Calculated properties

Co2MnSe4 (space group C2/m), at 300 K / r2SCAN (remark: metallic, and in good metals electrons carry most of the heat; the lattice part leaves out scattering by electrons, so may be too high) / lattice thermal conductivity (a) 2.8 W/(m K) / lattice thermal conductivity (b) 5.9 W/(m K) / lattice thermal conductivity (c) 4.2 W/(m K)
GaGeTe (space group R-3m), at 600 K / r²SCAN+rVV10 / lattice thermal conductivity (a) 9.1 W/(m K) / lattice thermal conductivity (b) 9.1 W/(m K) / lattice thermal conductivity (c) 0.94 W/(m K)